Calculated properties

Calculations on an S atom (bonded to O and 2 Cl) of intact adsorbed SOCl2 on clean Si(100)-p(2×2) with buckled dimers (at a coverage of 0.85/nm²) with r2SCAN ΔSCF on r2SCAN+rVV10 geometries (remark: its lab check passed, but had no case like this; at best metastable, as a reacted form is lower; a bond of the surface opens; less sure, as electrons probably drifted into a level that the hole pulls down) yield a core-level S 2p3/2 binding energy (from the vacuum level of the adsorbate-free surface, calibrated to one measured line) of 168.29 eV.
With ωB97M-V/SMD//B3LYP-D4, we obtain for the second intermediate in the aqueous cleavage of the Si-O bond of SiF3-OSiH3 (a cluster model of SiO2) by acid hydrolysis with H3O⁺ (3 further explicit waters, etchant at 1 mol/L, associative path; at this point: adduct) a Si-O Wiberg bond order (bond to the leaving group) of 0.63, an intrinsic atomic orbital charge on the central Si of 2.02 e and an intrinsic atomic orbital charge on the leaving O of -0.98 e.
With TASK, we obtain for a Si vacancy near the heterointerface of Si0.75Ge0.25 coherently grown on Si(001) (3.4 Å inside the Si0.75Ge0.25 layer from interface no. 1, 4-fold Si coordination) (remark: one site in one model; a metastable level in HSE06; a nearby site is lower; a lower state of another sort isn't counted; the same calculation in HSE06 missed its lab check) a transition level above valence band of Si0.75Ge0.25 (0/-1) of 0.53 eV.
Calculations on Ge_S defect in a free-standing 1T-SnS2 monolayer with r2SCAN+rVV10 (remark: the same atoms are lower as another defect; one charge is never the lowest in HSE06 (negative U); such values missed their lab check) yield a transition level above valence band (+2/+1) of 0.72 eV, a transition level below conduction band (+2/+1) of 1.23 eV and a transition level relative to the vacuum level (+2/+1) of -6.39 eV.
Calculations on an inhibitor layer of 1,3-diisopropylimidazol-2-ylidene (bound by IiPr → C9H15N2* + ½ H2) on bare W(110) (1.48 nm² cell, 0.7 molecules per nm²) with r2SCAN+rVV10 yield a fraction of the surface covered by the molecules' van der Waals spheres of 0.37, a diameter of the widest opening of 6.7 Å and a mean height of the molecules' top atoms above the surface of 4.6 Å.
With r2SCAN-D4//PBE0-D3(BJ), we obtain for the gas-phase reaction GeCl2(NH2)2 → GeCl(NH2)2 + Cl a bond dissociation enthalpy at 298 K of 391.3 kJ/mol.
Calculations on Fe on C's site in 4H-SiC in P63mc (4H polytype, quasi-cubic (k) C site, neutral, Fe relaxed off the site, like an interstitial beside a vacancy, 1e20 defects/cm³, averaged over directions) with r2SCAN + T-matrix and Boltzmann transport (remark: this method missed its lab check) yield a lattice thermal conductivity at 300 K (with only the defect's mass change) of 237 W/(m K) and a lattice thermal conductivity at 300 K (with only the defect's force-constant change) of 189 W/(m K).
With DFT (r2SCAN), we obtain for an O atom (bonded to 2 In and 2 Ga; 3.28 Å from the defect) at interstitial H (charge -1; as a hydroxyl; nearest metals Ga at 2.4 Å, In at 2.5 Å, In at 2.8 Å, Ga at 2.9 Å and Ga at 3.0 Å) in amorphous In-Ga oxide (In:Ga = 1:2) (remark: such values missed their lab check; a learned potential made the glass; it may ionize in a larger cell; metals trap two of the electrons, and in HSE06 such forms are almost never as stable as charge +1) a quadrupole coupling C_Q of ¹⁷O of 1.65 MHz and a field-gradient asymmetry η of 0.30.
With r2SCAN+rVV10, we obtain for a surface O atom (bonded to H and Hf, and to Hf of the adsorbate; 0.1 Å above the adsorbate-free surface's top heavy atom) beside the adsorbed product of the step O-H* + HfCl4 → O-HfCl3* + HCl on monoclinic HfO2(-111) hydroxylated to 2.3 bridged and 2.3 terminal OH groups/nm² (at a coverage of 0.76/nm²) (remark: the product may have lower forms) a bond length O-H of 0.96 Å, a bond length O-Hf of 2.15 Å and a bond length O-Hf (to the adsorbate) of 2.05 Å.
With r2SCAN+rVV10, we obtain for the reaction O-H* + Hf(NMe2)4 → O-Hf(NMe2)3* + HNMe2 (Hf(NMe2)4 = tetrakis(dimethylamido)hafnium) at a full inhibitor layer of butanethiol (bound by BuSH + OH* → C4H9S* + H2O; 3.1 per nm²) on a-Ta2O5 (4.7 OH/nm²) (1.27 nm² surface unit cell) (remark: not checked against measurements; from a constrained structure, not a true saddle; one patch of a glass that a learned potential made; the slab has a lower form) a transition-state energy (relative to the separated reactants) of -0.70 eV and an activation barrier (from the adsorbed state) of 0.86 eV.
Calculations on monoclinic P21/c Hf0.5Zr0.5O2 with 3.12% cation-site Be doping and 1.56% of O sites vacant for charge compensation (lattice-matched to the polar phase's (111) plane under -2% biaxial strain, own minimum-energy orientation, cation disorder from a single Zr16Hf15BeO63 SQS) with r2SCAN+rVV10 (remark: not checked against measurements; the monoclinic phase is strongly distorted) yield a shortest edge of the pseudocubic cell of 5.064 Å, a middle edge of the pseudocubic cell of 5.132 Å and a longest edge of the pseudocubic cell of 5.319 Å.
Calculations on the first intermediate in the aqueous cleavage of the B-O bond of B(OH)2-OSi(OH)3 (a cluster model of borosilicate glass) by HF2⁻ (3 further explicit waters, etchant at 1 mol/L, associative path; at this point: adduct) with ωB97M-V/SMD//B3LYP-D4 yield a B-O Wiberg bond order (bond to the leaving group) of 0.78, an intrinsic atomic orbital charge on the central B of 0.95 e, an intrinsic atomic orbital charge on the leaving O of -0.90 e and a B-F Wiberg bond order (new bond) of 0.71.